First-principles data

## IrRuBa2O6 [No. 166]
DFT-r2SCAN results
m_h* (ab plane): 9.6 m_0
effective hole mass along the crystallographic c axis: 0.57 m_0

## Al2Pd3Zr [No. 123]
DFT-r2SCAN results
density of electronic states at ε_F: 0.50 per eV per atom

## Cs2Mg(SO4)2·6H2O [P21/c]
DFT-HSE06 results
calculated lowest direct bandgap: 6.94 eV
calculated energy gap including spin-orbit interaction: 6.94 eV

## Ga3Ni4Sc2 [No. 64]
DFT-r2SCAN results
density of electronic states at ε_F: 0.54 per eV per atom

## Rh12YB6 [No. 166]
DFT-r2SCAN results
Y 4d partial density of states at the Fermi level per eV per Y atom: 0.36
Rh 4d partial density of states at the Fermi level per eV per Rh atom: 0.98
B 2p partial density of states at the Fermi level per eV per B atom: 0.13

## Np2Th2N7 [No. 227]
DFT-r2SCAN results
spontaneous magnetization: 0.073 T

## CsRaSiO3(OH) [P21]
DFT-r2SCAN results
electron mass 2° off the a-axis: 0.38 m_0
electron mass parallel to the b-axis: 0.42 m_0
m_e* at 2° from the ab-plane normal: 0.47 m_0

## InCo6As4 [No. 187]
DFT-r2SCAN results
centroid of the occupied As 4s PDOS (E_F = 0): -12.39 eV
4p-projected electron count per As site in the occupied bands: 3.7
centroid of the occupied As 4p PDOS (E_F = 0): -5.10 eV

## NiMgGe2O6 [No. 15]
r2SCAN+U results
hole mass 17° off the a-axis: 4.6 m_0
effective mass of holes in the b direction: 5.8 m_0
hole effective mass m_h* at 17° from the (001) normal: 16 m_0

## InPdPt2 [No. 119]
DFT-r2SCAN results
shear modulus: 53.7 GPa
Young's modulus: 148 GPa
Poisson's ratio: 0.37
calculated density: 15.7 g/cm3
bulk modulus of elasticity: 195 GPa
A_U: 0.86

## Sc2MnS4 [No. 12]
DFT-r2SCAN results
E(VB) − E(VB−1) in the spin channel of the valence-band maximum: 0.00 eV

## AgAsS2 [No. 15]
DFT-r2SCAN results
DOS effective mass m_d* of the conduction band: 0.90 m_0
effective density of states in the conduction band at 300 K: 2.1e+19 per cm³
gap to the next-higher conduction band: 0.13 eV
hole effective mass m_h*: 0.51 m_0
effective hole mass for density of states calculations: 1.1 m_0
effective density of states at the valence band edge at 300 K: 3e+19 per cm³